Simulation summary

## monoclinic Nb2NiPt (P2/m), biaxially strained by +1.5% in the (001) plane
CHGNet 0.3.0 (machine-learned potential) results
energy relative to the unstrained cell: 5.351 meV/atom
mean in-plane stress, positive in tension: 1.524 GPa

## Fe2Pd2Ni5 (C2/m), +1.5% biaxial strain in the (010) plane
SevenNet-l3i5 (machine-learned potential) results
energy relative to the unstrained cell: 2.647 meV/atom
mean in-plane stress, positive in tension: 2.270 GPa

## tetragonal Ba4Hf3O10 (I4/mmm), uniaxial [001] strain of -2%
PBEsol results
energy relative to the unstrained cell: 4.868 meV/atom
uniaxial stress, positive in tension: -5.081 GPa

## trigonal SrMgAg2In2 (P-3m1), biaxially strained by +1% in the (0001) plane
HSE12s results
remark: doubtful
energy relative to the unstrained cell: 1.975 meV/atom

## orthorhombic K2TlPO4 (Imm2), biaxially strained by +1.5% in the (001) plane
r2SCAN results
energy relative to the unstrained cell: 1.399 meV/atom
mean in-plane stress, positive in tension: 1.106 GPa

## β-UCdO4, +2.4% [001] uniaxial strain, lateral dimensions fixed
PBEsol results
energy relative to the unstrained cell: 8.600 meV/atom
uniaxial stress, positive in tension: 7.875 GPa

## Pt2In3 (P-3m1), -4.5% uniaxial strain along [0001]
PBEsol results
remark: doubtful
energy relative to the unstrained cell: 21.26 meV/atom

## pyrite-type SiN2, uniaxial [001] strain of -1.2%
PBEsol results
energy relative to the unstrained cell: 2.483 meV/atom
uniaxial stress, positive in tension: -9.004 GPa

## rhombohedral Cd2Zn5Te7 (R3m), biaxially strained by +1% in the (0001) plane
PBEsol results
energy relative to the unstrained cell: 1.444 meV/atom
mean in-plane stress, positive in tension: 0.869 GPa

## orthorhombic TiNb3Ga4 (Pmm2), biaxially strained by +2% in the (001) plane
PET-MAD-S 1.6 (machine-learned potential) results
energy relative to the unstrained cell: 10.98 meV/atom
mean in-plane stress, positive in tension: 5.255 GPa

## 2H-InAs, uniaxial [0001] strain of +3%
LDA results
energy relative to the unstrained cell: 7.654 meV/atom
uniaxial stress, positive in tension: 2.934 GPa

## alpha-Ta2C (P-3m1), +3.38% shear strain between [1-100] and [0001]
SevenNet-l3i5 (machine-learned potential) results
energy relative to the unstrained cell: 4.336 meV/atom
shear stress: 2.857 GPa